First-principles data

K2CaTiS4 (P2/m, no. 10) by PET-OMat-S (machine-learned potential) → K0 43 GPa
Sc3AlN4 (R-3m, no. 166), (0001) plane strained biaxially by -1% by PET-OMat-S (machine-learned potential) → average volume per atom 10.6 Å³ per atom
Sr4Zn (Pm-3m, no. 221), same cell size and shape as Sr4Ag by r²SCAN → direction-averaged Drude plasma frequency 2.987 eV, (ρλ)_avg over directions 18.98 10⁻¹⁶ Ω m²
YTi2AlC (P4/mmm) by r²SCAN → N(E) within ~0.4 eV of EF 0.723 states/eV per atom